## Zn2Rh3Ta (space group No. 123)
PBEsol results
calculated E_gap: 0.00 eV

## alpha-beryllium oxide
LDA (VWN) results
calculated minimum direct band gap: 7.586 eV
experiment: band gap 10.6 eV

## ordered Ga2Te0.5Se2.5 (space group No. 1)
HSE06 results
formation enthalpy: -0.64 eV/atom

## AlNaAsH (space group No. 186)
PBEsol+D3(BJ)-ATM results
C33: 46.35 GPa
C44: 25.65 GPa
Poisson's ratio (Voigt–Reuss–Hill average): 0.217
longitudinal wave speed c_L in a polycrystal: 5.160 km s⁻¹
shear sound speed (polycrystalline): 3.103 km s⁻¹
θ_D from elastic constants: 393.1 K

## Cs2CaH4 (space group I4/mmm)
TPSS results
formation enthalpy: -0.39 eV/atom

## RbBrF2 (space group No. 194), (0001) plane strained biaxially by +1%
AM05 results
energy difference ΔE with respect to the unstrained lattice: 0.336 meV/atom
mean biaxial stress (tension positive): 0.197 GPa

## LaGe5 (space group Immm)
LDA results
mean atomic volume: 20.2 A^3/atom

## AlCdNiZr (space group No. 187), constrained to the ZrNiAuAl lattice
LDA results
average DOS within approximately ±0.2 eV of the Fermi level: 0.453 states/eV per atom